Calculated properties

DFT (r2SCAN) gives an O atom (neighbours Ga at 1.82 Å (which has 4 O), In at 2.14 Å (4 O), In at 2.15 Å (5 O); 2.72 Å from the defect) at an O vacancy (charge +1; the missing O was bonded to 1 In, 1 Ga and 1 Zn; nearest metals In at 1.7 Å, Zn at 1.9 Å, Ga at 2.7 Å, Zn at 2.9 Å and Zn at 3.6 Å) in low-density a-InGaZnO$_4$ (ρ = 4.75 g/cm³) (remark: a learned potential made the glass; this form is never the stable one in HSE06) an atomic s spin population ρ$_s$ in the PAW sphere of 0.011 electrons and an on-site p spin magnetisation within the PAW radius of 0.055 electrons.